Computed values

[DFT (PBEsol)] Ti4Co3Ni in Amm2: E_form = -0.41 eV/atom
[rVV10] Br2FKSn in #11, 2D form, 1 monolayer: E_form = -1.82 eV/atom
[DFT (PBEsol)] CaLa2PdPt2Sn3 in #38: E_form = -1.01 eV/atom
[r2SCAN+D3(BJ)] I4LiSc in #12, 2D form, 1 monolayer: E_form = -1.60 eV/atom
[HSE06 hybrid DFT] GeHfV in #129 (remark: doubtful: it includes the strain energy of another functional's geometry): E_form = -0.75 eV/atom
[r2SCAN+D3(BJ)] Br6Ca2Pb in #12, 2D form, 1 monolayer: E_form = -2.02 eV/atom
[PBEsol+D3(BJ)] In7GaSe5S3 in Pm, sheet, 1 layer (remark: doubtful: it includes the strain energy of another functional's geometry): E_form = -0.42 eV/atom
[HSE06 hybrid DFT] Mg3Rh2Y3Zn in #189 (remark: doubtful: it includes the strain energy of another functional's geometry): E_form = -0.58 eV/atom
[HSE06 hybrid DFT] Bi2HgSn in #225 (remark: doubtful: it includes the strain energy of another functional's geometry): E_form = 0.16 eV/atom
[DFT-LDA] Bi4S3Se3 in Pmc21 (remark: doubtful: it includes the strain energy of another functional's geometry): E_form = -0.34 eV/atom
[DFT (PBEsol)] Au2Ga5 in #15: E_form = -0.16 eV/atom
[r2SCAN meta-GGA] CdHgTe5Zn3 in #8: E_form = -0.48 eV/atom
[DFT (PBEsol)] dicadmium stannate in #12: E_form = -1.31 eV/atom
[r2SCAN+D3(BJ)] ordered Mg0.5Hg0.5S in #166 (remark: doubtful: it includes the strain energy of another functional's geometry): E_form = -0.93 eV/atom
[DFT (PBEsol)] Y8TeSeS8 in P-1: E_form = -2.03 eV/atom
[DFT (PBEsol)] Co2Ni3RuTa2 in #38: E_form = -0.31 eV/atom
[HSE06 hybrid DFT] NiCu3Al2 in P3m1: E_form = -0.02 eV/atom
[r2SCAN+rVV10] Al5Co2 in #194: E_form = -0.41 eV/atom; vs measured: formation enthalpy -294 kJ/mol (ε)
[DFT-LDA] S2Se4Zr3 in #146 (remark: doubtful: it includes the strain energy of another functional's geometry): E_form = -1.46 eV/atom
[r2SCAN meta-GGA] AsIrSe in #198: E_form = -0.62 eV/atom
[PET-MAD-S 1.6 (machine-learned potential)] Cd2Hg2ZnSe5 in I-4m2: E_form = -0.57 eV/atom
[SOGGA] L12 AgPt3 in #221 (remark: doubtful: it includes the strain energy of another functional's geometry): E_form = 0.04 eV/atom
[r2SCAN meta-GGA] Mo2Nb in #139: E_form = -0.12 eV/atom
[MACE-MPA-0 (machine-learned potential)] CoCuAl5 in R3m: E_form = -0.13 eV/atom
[DFT (PBEsol)] LaSc3O6 in R3: E_form = -3.58 eV/atom
[HSE06 hybrid DFT] MgN2Ti in #166: E_form = -1.46 eV/atom
[AM05] Ag3La4Pd in #123 (remark: doubtful: it includes the strain energy of another functional's geometry): E_form = -0.29 eV/atom
[PET-OMAD-S (machine-learned potential)] As2BeCs4 in #166: E_form = -0.40 eV/atom
[TM] O6Sr3Ti2 in #139 (remark: doubtful: it includes the strain energy of another functional's geometry): E_form = -3.01 eV/atom
[SevenNet-l3i5 (machine-learned potential)] AgCu4Ni3 in #25: E_form = 0.09 eV/atom
[r2SCAN meta-GGA] InRuSn in #127 (remark: doubtful: it includes the strain energy of another functional's geometry): E_form = -0.12 eV/atom
[DFT (PBEsol)] CoGeSc2Si in #12: E_form = -0.91 eV/atom